DFT-r2SCAN gives PrNiGe (Pnma) a Pr 5d electron count per atom (filled states) of 2.3, a centroid of the occupied Pr 5d PDOS (E$_{F}$ = 0) of -2.33 eV, a Ni 3d electron count per atom (filled states) of 8.8, a centroid of the occupied Ni 3d PDOS (E$_{F}$ = 0) of -1.62 eV, a Ge 4s electron count per atom (filled states) of 1.4 and a centroid of the occupied Ge 4s PDOS (E$_{F}$ = 0) of -8.55 eV.
DFT-r2SCAN gives tetragonal Sr$_{2}$RhH$_{5}$ (I4mm) a Rh 4d electron count per atom (filled states) of 8.5, a VBM-referenced center of mass of the occupied Rh 4d partial DOS of -2.87 eV, a H 1s electron count per atom (filled states) of 1.4 and a VBM-referenced center of mass of the occupied H 1s partial DOS of -4.58 eV.
DFT-r2SCAN gives Cu3Cr4Ti2Se12 (C2/c) a Se 4p electron count per atom (filled states) of 4.6 and a centroid of the occupied Se 4p PDOS (E$_{F}$ = 0) of -3.16 eV.
DFT-r2SCAN gives tetragonal EuPdCuP$_{2}$ (I$\bar{4}$m2) a Eu 5d electron count per atom (filled states) of 1.9, a Eu 4f electron count per atom (filled states) of 6.8, a centroid of the occupied Eu 4f PDOS (E$_{F}$ = 0) of -0.37 eV, a Pd 4d electron count per atom (filled states) of 9.2, a centroid of the occupied Pd 4d PDOS (E$_{F}$ = 0) of -3.86 eV and a Cu 3d electron count per atom (filled states) of 9.7.
DFT-r2SCAN predicts that double perovskite Sr$_{2}$TmSbO$_{6}$ has a Tm 5d electron count per atom (filled states) of 1.3, a VBM-referenced center of mass of the occupied Tm 5d partial DOS of -2.24 eV, a Sb 5s electron count per atom (filled states) of 0.7, a VBM-referenced center of mass of the occupied Sb 5s partial DOS of -7.11 eV, a Sb 5p electron count per atom (filled states) of 1.1 and a VBM-referenced center of mass of the occupied Sb 5p partial DOS of -3.92 eV.
r²SCAN+rVV10 gives triclinic Ba$_{6}$RhO$_{2}$ (P$\bar{1}$) a Ba 5p electron count per atom (filled states) of 5.9, a centroid of the occupied Ba 5p PDOS (E$_{F}$ = 0) of -13.96 eV, a Rh 4d electron count per atom (filled states) of 9.1, a centroid of the occupied Rh 4d PDOS (E$_{F}$ = 0) of -1.77 eV, an O 2p electron count per atom (filled states) of 5.3 and a centroid of the occupied O 2p PDOS (E$_{F}$ = 0) of -3.54 eV.
r²SCAN+U predicts that tetragonal CoMnAlO$_{4}$ (P4$_{1}$22) has a Co 3d electron count per atom (filled states) of 7.2, a VBM-referenced center of mass of the occupied Co 3d partial DOS of -2.64 eV, a Mn 3d electron count per atom (filled states) of 5.2, a VBM-referenced center of mass of the occupied Mn 3d partial DOS of -2.15 eV, an Al 3p electron count per atom (filled states) of 0.6 and a VBM-referenced center of mass of the occupied Al 3p partial DOS of -5.18 eV.
DFT-r2SCAN gives tetragonal La$_{2}$Mn$_{3}$CuGe$_{4}$ (P$\bar{4}$m2) a La 5d electron count per atom (filled states) of 2.2, a centroid of the occupied La 5d PDOS (E$_{F}$ = 0) of -2.69 eV, a La 4f electron count per atom (filled states) of 0.2, a centroid of the occupied La 4f PDOS (E$_{F}$ = 0) of -1.82 eV, a Mn 3d electron count per atom (filled states) of 5.6 and a centroid of the occupied Mn 3d PDOS (E$_{F}$ = 0) of -3.22 eV.
DFT-r2SCAN gives tetragonal LiCmTiO$_{4}$ (P4/nmm) a Cm 6d orbital occupancy per atom of 1.2, a centre of the filled Cm 6d band with respect to the valence band maximum of -3.20 eV, a Cm 5f orbital occupancy per atom of 7.1, a centre of the filled Cm 5f band with respect to the valence band maximum of -1.10 eV, a Ti 3d electron count per atom (filled states) of 2.0 and a VBM-referenced center of mass of the occupied Ti 3d partial DOS of -4.33 eV.
DFT-r2SCAN gives La4Rh6O19 (I23) a La 5d electron count per atom (filled states) of 1.0, a centroid of the occupied La 5d PDOS (E$_{F}$ = 0) of -3.46 eV, a La 4f electron count per atom (filled states) of 0.2, a centroid of the occupied La 4f PDOS (E$_{F}$ = 0) of -2.47 eV, a Rh 4d electron count per atom (filled states) of 6.9 and a centroid of the occupied Rh 4d PDOS (E$_{F}$ = 0) of -3.52 eV.
DFT-r2SCAN gives orthorhombic TiOsGe (Ima2) a Ge 4p electron count per atom (filled states) of 3.1 and a centroid of the occupied Ge 4p PDOS (E$_{F}$ = 0) of -4.27 eV.
r²SCAN+U gives tusionite (MnSn(BO$_{3}$)$_{2}$) a B 2p electron count per atom (filled states) of 1.0, a VBM-referenced center of mass of the occupied B 2p partial DOS of -5.70 eV, an O 2p electron count per atom (filled states) of 5.0 and a VBM-referenced center of mass of the occupied O 2p partial DOS of -4.08 eV.
DFT-r2SCAN predicts that alpha-quartz silica (P3$_{2}$21) has a Si 3p electron count per atom (filled states) of 0.9, a VBM-referenced center of mass of the occupied Si 3p partial DOS of -4.52 eV, an O 2p electron count per atom (filled states) of 5.2 and a VBM-referenced center of mass of the occupied O 2p partial DOS of -2.65 eV.
DFT-r2SCAN predicts that hexagonal Ce$_{3}$FeInS$_{7}$ (P6$_{3}$) has a Ce 5d electron count per atom (filled states) of 1.7, a Ce 4f electron count per atom (filled states) of 1.2, a VBM-referenced center of mass of the occupied Ce 4f partial DOS of -0.37 eV, a Fe 3d electron count per atom (filled states) of 6.4, a VBM-referenced center of mass of the occupied Fe 3d partial DOS of -3.49 eV and an In 5s electron count per atom (filled states) of 0.9.
DFT-r2SCAN predicts that monoclinic LaGd$_{3}$S$_{6}$ (P2$_{1}$/m) has a S 3p electron count per atom (filled states) of 4.7 and a VBM-referenced center of mass of the occupied S 3p partial DOS of -2.02 eV.
r²SCAN+rVV10 predicts that monoclinic C$_{17}$H$_{12}$N$_{2}$O$_{3}$ (Cc) has a N 2p electron count per atom (filled states) of 3.5 and a VBM-referenced center of mass of the occupied N 2p partial DOS of -5.28 eV.